First-principles data

1. CaIrO3 (space group Cmcm), neutral O vacancy (5-fold site), 30-atom cell: r2SCAN meta-GGA (remark: doubtful) net spin magnetic moment per cell 2.353 μ_B, largest local magnetic moment (spin contribution) 0.456 μ_B
2. LiIO3 (space group No. 143), neutral F_i defect, simulation box of 30 atoms: r2SCAN meta-GGA net spin magnetic moment per cell 1 μ_B, largest local magnetic moment (spin contribution) 0.129 μ_B
3. InGaZnO4 (space group No. 160), neutral V_In defect, simulation box of 28 atoms: DFT (PBEsol) net spin magnetic moment per cell 3 μ_B, largest local magnetic moment (spin contribution) 0.441 μ_B
4. 3C-SiC, N_C defect, with 3.7% nitrogen: DFT (PBE) (remark: doubtful) net spin magnetic moment per cell 0.262 μ_B, largest local magnetic moment (spin contribution) 0.002 μ_B
5. CsLiBr2 (space group No. 129), neutral V_Br defect (6-fold site), simulation box of 32 atoms: RPBE net spin magnetic moment per cell 0.923 μ_B, largest local magnetic moment (spin contribution) 0.426 μ_B
6. PtPdSe4 (space group No. 14), I_Se defect (site 2 of 2), 1-in-16 replacement: DFT-LDA (remark: doubtful) net spin magnetic moment per cell 0.000 μ_B, largest local magnetic moment (spin contribution) 0.000 μ_B
7. In5AsSb4 (space group I-4m2), Ti substituting for In (site 3 of 3), 10% Ti: DFT (PBE) (remark: doubtful: the moment doesn't fit the electron count, so bands are partly filled on this k-mesh) net spin magnetic moment per cell 0.558 μ_B, largest local magnetic moment (spin contribution) 0.483 μ_B
8. In2GaAl2N5 (space group No. 160), Mg_In defect (site 2 of 2), 1-in-6 replacement: DFT (PBEsol) (remark: doubtful) net spin magnetic moment per cell 0.195 μ_B, largest local magnetic moment (spin contribution) 0.041 μ_B